With PET-MAD-S 1.6 (machine-learned potential), we obtain for 6H-SiC in P63mc (started as P63mc (form 2)) an energy relative to the P63mc (form 1) structure of -1.83 meV/atom.